Calculated properties

GGA-PBEsol gives Mo₂N₄TiV (space group P3m1) an atomic volume of 9.4 A^3/atom.
PET-MAD-S 1.6 (machine-learned potential) predicts that Hf₆PtSn (space group P3) has an atomic volume of 20.5 A^3/atom.
r²SCAN gives ordered In₀.₅Al₁.₅NAs (space group R3m) an atomic volume of 17.4 A^3/atom.
CHGNet 0.3.0 (machine-learned potential) gives δ-Pd2Al3 (space group P-3m1) (-2% uniaxial strain along [1-100]) an atomic volume of 16.2 A^3/atom.
LDA predicts that As₂In₃P (space group Immm) has an atomic volume of 21.4 A^3/atom.
r²SCAN gives Hg₂PbSe₄Sn (space group R3m) an atomic volume of 25.9 A^3/atom.
PET-MAD-S 1.6 (machine-learned potential) predicts that niobium oxide arsenate (NbAsO₅) (space group P4/nmm) has an atomic volume of 13.0 A^3/atom.
MS1 predicts that GaHfS₂ (space group R-3m) has an atomic volume of 23.7 A^3/atom.